NiTaAs (Pnma) by r2SCAN + spin-orbit coupling (remark: The undoped crystal's own electrons and holes change the coefficient by 10 μV/K or more up to 10²¹ per cm³ at 300 K, up to 10²¹ at 600 K and up to 10²¹ at 900 K, and the second set's often at heavier doping and lower temperature too. Those values hang on the overlap, and on giving electrons and holes the same relaxation time. r2SCAN can close a real gap. HSE06 gives these bands no gap) -> intrinsic carrier density at 300 K 1.8e+20 per cm³, intrinsic carrier density at 600 K 3.1e+20 per cm³, intrinsic carrier density at 900 K 5.5e+20 per cm³
Ba2SrBiO6 (P21/c) by r2SCAN meta-GGA -> mean on-site interatomic force constant (IFC) for Ba 69 N/m, mean on-site interatomic force constant (IFC) for Sr 127 N/m, mean on-site interatomic force constant (IFC) for Bi 289 N/m, mean on-site interatomic force constant (IFC) for O 112 N/m